Calculations on CaAl2Si2-type BaMg2As2 (P-3m1, trigonal) (absolute temperature 600 K) with r2SCAN+rVV10 yield a Λ_median of heat-carrying phonons of 20 nm, a median group speed of heat-conducting phonon modes of 2.4 km s⁻¹ and a median lifetime of heat-carrying phonons of 7.4 ps.
With r2SCAN+rVV10, we obtain for CrNbS5 (P21/m, monoclinic) (absolute temperature 300 K) a Λ_median of heat-carrying phonons of 37 nm, a median group speed of heat-conducting phonon modes of 2.5 km s⁻¹ and a median lifetime of heat-carrying phonons of 14 ps.
With r2SCAN, we obtain for SrPdIrO6 (P-31c, trigonal) (absolute temperature 600 K) a Λ_median of heat-carrying phonons of 11 nm, a median group speed of heat-conducting phonon modes of 2.4 km s⁻¹ and a median lifetime of heat-carrying phonons of 5.0 ps.
Calculations on warwickite MgGaO(BO3) (absolute temperature 300 K) with r2SCAN yield a Λ_median of heat-carrying phonons of 36 nm, a median group speed of heat-conducting phonon modes of 3.8 km s⁻¹ and a median lifetime of heat-carrying phonons of 7.8 ps.
Calculations on Sr2MnTaO6 (P21/c) (at 300 K) with r2SCAN+U yield a Λ_median of heat-carrying phonons of 13 nm, a median group speed of heat-conducting phonon modes of 2.7 km s⁻¹ and a median lifetime of heat-carrying phonons of 4.6 ps.